Formula; Symmetry; System; Theory; Remark; ΔH_f [eV per atom]
tetragonal KLiTe; #129; -; GGA-PBEsol; -; -1.07
trigonal GaSc2N3; #164; -; DFT-LDA; -; -1.64
trigonal ordered AlAs0.5P0.5; #156; superlattice period 3 + 3; GGA-PBEsol; -; -0.50
L10 NiFe; P4/mmm; -; SevenNet-0 (machine-learned potential); -; -0.06
tetragonal EuIn2Si2; #99; -; PET-OMat-S (machine-learned potential); -; 0.01
monoclinic Ag2InSn; #10; superlattice period 3 + 3; GGA-PBE; doubtful: it includes the strain energy of another functional's geometry; 0.07
HfZrS2SeTe; Pm; 2 + 2 superlattice; r²SCAN; doubtful: it includes the strain energy of another functional's geometry; -1.54
trigonal ZrWSSe3; #156; superlattice period 4 + 4; optB88-vdW; doubtful: it includes the strain energy of another functional's geometry; -0.93